DFT results

Calculations on Ag in an interstitial position in bromellite (beryllia) with HSE06 (remark: this charge state isn't settled) yield a shortest Ag–O bond length, q = -3 of 2.06 Å and a shortest Ag–O bond length, q = -4 of 2.05 Å.
Calculations on Ag in an interstitial position in cubic lanthana with r2SCAN yield a shortest Ag–O bond length, q = +2 of 2.28 Å and a shortest Ag–O bond length, q = +1 of 2.16 Å.